## rhombohedral B₃AlAsSb₃ (R3m, no. 160), using the B₃AlPSb₃ cell parameters
vdW-DF-cx results
calculated band gap: 0.00 eV

## cubic Ba₂TaNbO₆ (Fm-3m, no. 225)
DFT-LDA results
average volume per atom: 13.2 Å3/atom